First-principles data

RbTiO(NO₃)₃ (P2₁, #4) by HSE06 → calculated band-gap energy 4.5 eV
NaCaSnBrCl₄ (Cm, #8) by HSE06 → calculated band-gap energy 2.7 eV
Ba₇SrBi₄Al₄O₂₄ (P4̄3m, #215) by HSE06 → calculated band-gap energy 1.3 eV
LiZnInWN₄ (Pc, #7) by HSE06 → calculated band-gap energy 3.5 eV